Computed values

(010) 180° domain wall in orthorhombic Pca21 Hf$_{0.125}$Zr$_{0.875}$O$_{2}$, with the tetragonal pattern reversed and the polar layers in register, which is locally Pbca, one random arrangement of 168 sites | HSE06 on r2SCAN+rVV10 geometries (remark: not checked against measurements) | areal energy density of the domain wall: -4 mJ/m²